DFT results

At the optPBE-vdW level, In4AsBi3 [R3m] (constrained to the Ga4AsBi3 lattice) shows an average DOS within approximately ±0.2 eV of the Fermi level of 0.085 states/eV per atom.

According to GAM, BaMgZn2Al2 [P-3m1] has an average DOS within approximately ±0.2 eV of the Fermi level of 0.446 states/eV per atom.

According to HSEsol, Cr2Mn3Al [P4/mmm] (+1.5% equibiaxial strain in (001)) has an average DOS within approximately ±0.2 eV of the Fermi level of 0.194 states/eV per atom, a strain energy per atom of 9.431 meV/atom and a mean in-plane stress (negative in compression) of 9.202 GPa.

According to OFR2, LiTi2As3 [P-4m2] has an average DOS within approximately ±0.2 eV of the Fermi level of 0.425 states/eV per atom.

According to OFR2, MoPd2Au2 [P-3m1] has an average DOS within approximately ±0.2 eV of the Fermi level of 0.789 states/eV per atom.

According to rev-vdW-DF2, Y3Ag2Al [P4/mmm] has an average DOS within approximately ±0.2 eV of the Fermi level of 0.650 states/eV per atom.

According to SCAN, CoIn2Cu [P4/mmm] (remark: not the ground state) has an average DOS within approximately ±0.2 eV of the Fermi level of 0.378 states/eV per atom, an average electron speed at the Fermi level of 5.728 10⁵ m/s, a spin polarisation in the vicinity of the Fermi level of -42.18 % and a largest single-site spin moment (m_max) of 1.267 μB.

According to DFT-PBEsol, ZrIn3 [I4/mmm] (-1.2% biaxial strain in the (001) plane) has an average DOS within approximately ±0.2 eV of the Fermi level of 0.328 states/eV per atom, an average electron speed at the Fermi level of 6.706 10⁵ m/s, a strain energy per atom of 3.995 meV/atom and a mean in-plane stress (negative in compression) of -2.590 GPa.